Calculated properties

Crystal & Space group & System & Functional & Remark & Result \\
\hline
orthorhombic AsO$_4$Sc$_5$ & Immm & - & DFT (LDA) & - & electronic density of states near the Fermi level (within about 0.2 eV) 0.483 states/eV per atom \\
Ta3CoBi & P21/m & on the lattice of Zr3CoBi & DFT (PBEsol) & - & electronic density of states near the Fermi level (within about 0.2 eV) 0.830 states/eV per atom \\
rhombohedral CCr$_2$Sn & R3m & - & rMS-RPBEl & - & electronic density of states near the Fermi level (within about 0.2 eV) 0.650 states/eV per atom; Fermi-surface average of v$_F$ 2.593 10⁵ m/s; degree of spin polarisation around E$_F$ 34.84 %; maximum atom-resolved spin moment 2.309 Bohr magnetons \\
LaIrSbO6 & P312 & on the lattice of LaTaSbO6 & LAK & - & electronic density of states near the Fermi level (within about 0.2 eV) 0.182 states/eV per atom; degree of spin polarisation around E$_F$ -98.29 %; maximum atom-resolved spin moment 0.752 Bohr magnetons \\
tetragonal Cr$_7$V & P4/mmm & - & DFT (PBEsol) & - & electronic density of states near the Fermi level (within about 0.2 eV) 0.562 states/eV per atom; polycrystalline shear modulus in the Voigt-Reuss-Hill approximation 127.4 GPa; Young's modulus (Voigt–Reuss–Hill average) 330.7 GPa; single-crystal elastic constant C11 431.6 GPa; single-crystal elastic constant C12 237.3 GPa; single-crystal elastic constant C13 148.9 GPa \\
tetragonal CoGa$_2$MgRh$_4$ & P4/mmm & [001]–[110] shear strain: +3.6% & DFT (LDA) & - & electronic density of states near the Fermi level (within about 0.2 eV) 0.807 states/eV per atom; degree of spin polarisation around E$_F$ -53.89 %; maximum atom-resolved spin moment 1.923 Bohr magnetons; E$_{strain}$ 6.390 meV per atom; shearing stress 4.373 GPa \\
orthorhombic Cr$_5$V & Cmmm & - & hybrid DFT (HSE06) & - & electronic density of states near the Fermi level (within about 0.2 eV) 0.417 states/eV per atom \\
orthorhombic Fe$_2$InY$_2$ & Cmmm & - & DFT (LDA) & - & electronic density of states near the Fermi level (within about 0.2 eV) 0.984 states/eV per atom \\
rhombohedral Se$_6$Sn$_2$Ti & R$\bar{3}$ & in the TiSn$_2$S$_6$ lattice & DFT (LDA) & - & electronic density of states near the Fermi level (within about 0.2 eV) 0.417 states/eV per atom \\
tetragonal CaCoSb$_2$ & P4/nmm & at a pressure of 8 GPa & DFT (LDA) & - & electronic density of states near the Fermi level (within about 0.2 eV) 0.593 states/eV per atom; degree of spin polarisation around E$_F$ 9.92 %; maximum atom-resolved spin moment 0.434 Bohr magnetons; orbital magnetic moment of the most magnetic element 0.031 Bohr magnetons \\
tetragonal Al$_2$Ir$_2$MnNiSc$_2$ & P$\bar{4}$m2 & - & DFT (LDA) & - & electronic density of states near the Fermi level (within about 0.2 eV) 0.791 states/eV per atom; degree of spin polarisation around E$_F$ -57.50 %; maximum atom-resolved spin moment 1.693 Bohr magnetons \\
tetragonal AgCuGeTe$_4$Zn & I$\bar{4}$ & -2% equibiaxial strain in (001) & DFT (r2SCAN) & - & electronic density of states near the Fermi level (within about 0.2 eV) 0.064 states/eV per atom; E$_{strain}$ 4.325 meV per atom; mean in-plane normal stress in the tension-positive convention -1.218 GPa \\
tetragonal Os$_4$Pt$_5$ & I4/mmm & - & hybrid DFT (HSE06) & - & electronic density of states near the Fermi level (within about 0.2 eV) 0.679 states/eV per atom \\
monoclinic Au$_2$Ga$_2$Pd$_3$ & C2/m & uniaxially strained by -1% along [001] & DFT (PBEsol) & doubtful: the cells may differ in a second way, such as a distortion that only some of them made, so their differences needn't come from the stated change & electronic density of states near the Fermi level (within about 0.2 eV) 0.351 states/eV per atom; E$_{strain}$ -0.856 meV per atom; σ (uniaxial, tension positive) 0.770 GPa \\
α-ThSi2-type lanthanum disilicide & - & - & hybrid DFT (HSE06) & - & electronic density of states near the Fermi level (within about 0.2 eV) 0.341 states/eV per atom \\
tetragonal AuCu$_2$GaSe$_4$ & I$\bar{4}$2m & - & DFT (r2SCAN) & doubtful: the average over energy may be far from the value at the Fermi level itself, and can even change the other way & electronic density of states near the Fermi level (within about 0.2 eV) 0.619 states/eV per atom \\
rhombohedral Br$_6$Na$_2$Ru & R$\bar{3}$ & in the Ag$_2$RuBr$_6$ lattice & PBEsol+SOC & - & electronic density of states near the Fermi level (within about 0.2 eV) 0.536 states/eV per atom; maximum atom-resolved spin moment 1.304 Bohr magnetons; maximum magnitude of the site-projected orbital moment 0.236 Bohr magnetons \\
rhombohedral C$_3$Si$_2$ & R3m & at a pressure of 6 GPa & DFT (PBEsol) & doubtful: the cells may differ in a second way, such as a distortion that only some of them made, so their differences needn't come from the stated change & electronic density of states near the Fermi level (within about 0.2 eV) 0.062 states/eV per atom \\
Ag6Si & P4/mmm & - & AM05 & - & electronic density of states near the Fermi level (within about 0.2 eV) 0.309 states/eV per atom \\
tetragonal CdNb$_2$Ti & P4$_2$/mmc & - & DFT (PBEsol) & - & electronic density of states near the Fermi level (within about 0.2 eV) 1.375 states/eV per atom \\
Hf3Pb & Cmcm & on the lattice of Hf3Sn & LAK & - & electronic density of states near the Fermi level (within about 0.2 eV) 0.672 states/eV per atom \\
cubic FeGeRhTi & F$\bar{4}$3m & - & DFT (r2SCAN) & - & electronic density of states near the Fermi level (within about 0.2 eV) 0.452 states/eV per atom; Fermi-surface average of v$_F$ 3.038 10⁵ m/s; degree of spin polarisation around E$_F$ 69.35 %; polycrystalline shear modulus in the Voigt-Reuss-Hill approximation 60.26 GPa; Young's modulus (Voigt–Reuss–Hill average) 163.8 GPa; single-crystal elastic constant C11 234.2 GPa \\
rhombohedral V$_4$W & R$\bar{3}$m & at a pressure of 4.5 GPa & DFT (r2SCAN) & - & electronic density of states near the Fermi level (within about 0.2 eV) 1.349 states/eV per atom \\
C40 TiSi2 & P6222 & +1% uniaxial strain along [1-100] & hybrid DFT (HSE06) & - & electronic density of states near the Fermi level (within about 0.2 eV) 0.309 states/eV per atom; E$_{strain}$ 1.370 meV per atom; σ (uniaxial, tension positive) 3.197 GPa \\